MACE-MPA-0 (machine-learned potential) run on Si₅C (P3m1, #156), -0.8% isotropic strain within the (0001) plane finished: volume = 17 Å³/atom